DFT results

Q: What does r2SCAN linear response give for Pb2Mn7O9 in Imm2 (transition: Curie)?
A: The θCW (linear response) is -1216 K.

Q: What does PBE+U linear response give for MnF3 in C2/c (transition: Curie)?
A: The θCW (linear response) is 222 K, the spin-wave bandwidth (linear response) is 57 meV and the linear-response spin-wave stiffness constant is 63 meV Å².
In the lab, MnF3 (C2/c) shows a Curie-Weiss temperature of 8 K.

Q: What does r2SCAN linear response give for barium monoferrite in I-4 (transition: Curie)?
A: The θCW (linear response) is -1451 K and the spin-wave bandwidth (linear response) is 177 meV.

Q: What does r2SCAN linear response give for Ni3OsO6 in R3 (transition: Curie)?
A: The θCW (linear response) is -397 K and the spin-wave bandwidth (linear response) is 302 meV.

Q: What does PBE linear response give for CsMnCoAs2 in P4/mmm (transition: Néel)?
A: The θCW (linear response) is 1001 K.

Q: What does r2SCAN linear response give for gamma′-tetrairon nitride (transition: Curie)?
A: The θCW (linear response) is 2110 K, the spin-wave bandwidth (linear response) is 553 meV and the linear-response spin-wave stiffness constant is 411 meV Å².

Task: estimate the r2SCAN linear response result for Pd2TeO6 in P312 (transition: Néel).
Answer: θCW (linear response) -224 K, spin-wave bandwidth (linear response) 52 meV and magnon velocity vm calculated by the linear-response method 36.0 km s⁻¹

Task: estimate the PBE linear response result for Fe4Co3Ni in R-3m (transition: Curie).
Answer: θCW (linear response) 1675 K and spin-wave bandwidth (linear response) 1183 meV

Task: estimate the r2SCAN linear response result for orthorhombic SrCuO2 (transition: Néel).
Answer: θCW (linear response) -370 K, spin-wave bandwidth (linear response) 474 meV and magnon velocity vm calculated by the linear-response method 259.0 km s⁻¹

Q: What does r2SCAN linear response give for Fe3O2F5 in P-1 (transition: Curie)?
A: The θCW (linear response) is -945 K and the spin-wave bandwidth (linear response) is 111 meV.

Q: What does r2SCAN linear response give for TaMoO4 in I41md (transition: Néel)?
A: The θCW (linear response) is -250 K.

Q: What does PBE linear response give for half-Heusler MnNiAs (transition: Curie)?
A: The θCW (linear response) is 1263 K.